* gaseous Si(SiH3)Cl3, name: trichloro(silyl)silane: G0W0@ωB97X-D3(BJ)//ωB97X-D3(BJ) (remark: not checked against measurements) vertical ionization energy from occupied level 10 (counted from the HOMO, degenerate levels as one) 25.4 eV, vertical ionization energy from occupied level 11 (counted from the HOMO, degenerate levels as one) 26.4 eV